- beta-NaFeO2-type lithium indium diselenide(010) slab, slab thickness = 4.3 Å: r2SCAN+rVV10 ionization potential 6.42 eV
- In<sub>4</sub>Se<sub>3</sub>S, two-dimensional crystal: DFT-PBEsol (remark: doubtful) ionization potential 6.00 eV
- hexagonal zinc telluride(10-10) slab (P6<sub>3</sub>mc), slab thickness = 11.1 Å: PBE+D3(BJ) ionization potential 5.11 eV [measured: ZnTe (cubic): ionisation energy = 5.76 eV (298 K, photoelectric threshold)]
- Sc2InGaN4 (P4/mmm), (110) surface, 11.2 Å film: DFT-PBEsol ionization potential 4.07 eV
- Pb<sub>2</sub>SSe(110) slab (P4/mmm), slab thickness = 12.0 Å: PW91 ionization potential 4.39 eV
- Na2S (Fm-3m), (110) surface, 15.8 Å film: PBE+D3(BJ) ionization potential 4.65 eV
- Zn<sub>2</sub>CdS<sub>2</sub>Se(100) slab (Imm2), slab thickness = 5.9 Å: HSE06@PBE ionization potential 6.46 eV
- copper hydride(10-10) slab (P6<sub>3</sub>mc), slab thickness = 12.2 Å: PBE+D3 ionization potential 4.33 eV
- CdHgSTe(11-20) slab (R3m), slab thickness = 8.7 Å: revPBE ionization potential 5.23 eV
- WCu<sub>2</sub>P<sub>2</sub>Cl<sub>2</sub>, substitutional Ta on the W site (Ta<sub>W</sub>) in a sheet, on 1 of 4 sublattice sites: DFT-r2SCAN (remark: doubtful) ionization potential 4.59 eV
- tin(IV) fluoride (I4/mmm), two-dimensional crystal, 2 layers thick: HSE06@PBE ionization potential 12.61 eV
- Nb<sub>2</sub>AsP(010) slab (Imm2), slab thickness = 3.4 Å: DFT-PBE ionization potential 4.84 eV